MgHfN2 (I-42d), (1 1 0)-oriented surface, 3.4 Å film | PBE | valence band maximum below the vacuum level 3.9 eV
PbSbAsO6 (P312), (11-20) surface, 10.4 Å film | HSE06@PBE | valence band maximum below the vacuum level 8.3 eV
Hf2ZrS6 (P-31m), two-dimensional crystal, 4 layers | HSE06@PBE | valence band maximum below the vacuum level 6.8 eV
ordered Sn0.5Ge0.5 (F-43m), (1 1 0)-oriented surface, 11.0 Å film, hydrogen-capped | PW91 | valence band maximum below the vacuum level 4.5 eV
In3GaAlSb5 (R3m), (11-20)-oriented surface, 9.0 Å film | HSE06 | valence band maximum below the vacuum level 5.0 eV
Sc5InN6 (Cmmm), (0 1 0)-oriented surface, 20.5 Å film | PBE | valence band maximum below the vacuum level 3.9 eV
BiSb3Se3Te3 (Cm), sheet, 2 layers | SCAN | valence band maximum below the vacuum level 5.2 eV
YNbO4 (P2/c), (001) surface, 5.3 Å film | RPBE | valence band maximum below the vacuum level 6.9 eV
LaAgO2 (P63/mmc), (11-20)-oriented surface, 9.6 Å film | HSEsol | valence band maximum below the vacuum level 4.9 eV
ordered SnSe0.5Te0.5 (P21/m), two-dimensional crystal, 1 layer | HSE06@PBE | valence band maximum below the vacuum level 4.4 eV
CdHgSeTe (R3m), (11-20)-oriented surface, 8.9 Å film | HSE06 | valence band maximum below the vacuum level 5.8 eV
perovskite BaZrS3 (Pnma), (0 0 1)-oriented surface, 6.9 Å film | HSE06@PBE | valence band maximum below the vacuum level 6.6 eV